Simulation summary

ωB97M-V//ωB97X-D3(BJ) gives gaseous Cr(CO)4(NCMe) (name: (acetonitrile)tetracarbonylchromium) (remark: not checked against measurements) a VDE of the rearranged anion of 1.74 eV.
ωB97M-V//ωB97X-D3(BJ) predicts that gaseous Mo(PH3) (name: (phosphine)molybdenum) (remark: not checked against measurements) has a vertical detachment energy of the anion (weakly bound fragments) of 0.74 eV.
CCSD(T)//ωB97X-D3(BJ) gives gaseous S(OiPr)2 (name: diisopropoxosulfur) (remark: not checked against measurements; spin-contaminated) a VDE (anion) of 2.38 eV.
B2GP-PLYP-D3(BJ)//ωB97X-D3(BJ) gives gaseous MnCp(CO)(OH2) (name: aqua(carbonyl)(cyclopentadienyl)manganese) (remark: not checked against measurements; spin-contaminated) a vertical detachment energy of the anion (weakly bound fragments) of 1.19 eV.
ωB97M-V//ωB97X-D3(BJ) predicts that gaseous RhCp(CO)(thf) (name: carbonyl(cyclopentadienyl)(tetrahydrofuran)rhodium) (remark: not checked against measurements; spin-contaminated; lacks the spin-orbit correction) has a vertical detachment energy of the anion (weakly bound fragments) of 2.06 eV.
PBE0-D3(BJ)//ωB97X-D3(BJ) gives gaseous Mo(NH3) (name: amminemolybdenum) (remark: not checked against measurements) a vertical detachment energy of the anion (weakly bound fragments) of 0.54 eV.
r2SCAN-D4//ωB97X-D3(BJ) gives gaseous MoCl(NCMe) (name: (acetonitrile)chloromolybdenum) (remark: not checked against measurements) a VDE of the rearranged anion of 1.91 eV.
ωB97M-V//ωB97X-D3(BJ) predicts that gaseous Sn(Me-amd)2 (name: bis(N,N'-dimethylacetamidinato)tin) (remark: not checked against measurements; the ion is at best metastable) has a VDE of the rearranged anion of 1.66 eV.